DFT results

| compound | space group | functional | CIELAB lightness L* | a* value | CIELAB yellow-blue coordinate b* | C* value in CIELAB color space |
|---|---|---|---|---|---|---|
| Mg14AgAl | P4/mmm | r²SCAN | 96 | 0.00 | 0.00 | 0.00 |
| Ba3Ga2 | C2/c | r²SCAN | 75 | 0.00 | 4 | 4 |
| mercury(I) hydride (HgH) | Fddd | r²SCAN+rVV10 | 74 | 0.00 | 0.00 | 0.00 |
| TaCr2B6 | P6/mmm | r²SCAN | 76 | 3 | 2 | 3 |
| Ca2Au4Zn5 | Fmmm | r²SCAN | 82 | 1 | 2 | 2 |
| LuAuIn | P-62m | r²SCAN | 80 | -2 | 10 | 10 |
| BaSrRhAs | Amm2 | r²SCAN+rVV10 | 75 | 2 | 10 | 10 |
| Sc3Co | Immm | r²SCAN | 75 | 2 | -1 | 2 |